Computed values

With HSE06 hybrid DFT, we obtain for rhombohedral strontium hexafluoroplumbate [R-3, no. 148] a calculated band gap Eg of 5.04 eV.
Calculations on TaIrCu4 [F-43m] with TM yield a volume of 12.5 Å3/atom.
Calculations on PdAg7 [Fm-3m] (on the lattice of PdZn7) with r2SCAN meta-GGA yield a density of states N(E) averaged over approximately EF ± 0.2 eV of 0.211 states/eV per atom.
Calculations on ZrTiPt2Si2 [P-4m2] (-2.4% biaxial strain in the (100) plane) with r2SCAN+D3(BJ) yield an energy relative to the unstrained structure of 21.03 meV/atom and a mean in-plane stress σ∥ (positive = tensile) of -8.236 GPa.
Calculations on monoclinic K2CdThTe2S2 [P2/m, no. 10] with DFT (PBEsol) yield a mean electronic dielectric constant ε∞ of 6.018 and a long-wavelength index of refraction (isotropic average) of 2.453.
Calculations on trigonal NbW3VC5 [P3m1, no. 156] with DFT (PBEsol) yield a volume of 10.3 Å3/atom.
With MACE-MPA-0 (machine-learned potential), we obtain for tetragonal Y3Rh2Ag [P4/mmm, no. 123] (remark: without LO-TO splitting) a highest phonon wavenumber at q = 0 (without LO–TO splitting) of 163 1/cm.
Calculations on PdTeBr2 [P21/m] with rVV10 yield a volume of 27.0 Å3/atom.